Calculated properties

## RuI2Cl2 [Cmmm]
r²SCAN results
Curie temperature: 115 K
mean field temperature: 485 K
Curie Weiss temperature: 485 K
magnon bandwidth: 645 meV